Simulation summary

r2SCAN meta-GGA run on Hf2ZrIr3 [Cmmm] finished: average Bader volume per Hf atom = 12.2 Å3, average Bader volume per Zr atom = 13.1 Å3, average Bader volume per Ir atom = 22.6 Å3
r2SCAN meta-GGA run on Ag2CdSiO4 [I-4] finished: average Bader volume per Ag atom = 17.9 Å3, average Bader volume per Cd atom = 14.9 Å3, average Bader volume per Si atom = 2.8 Å3, average Bader volume per O atom = 13.2 Å3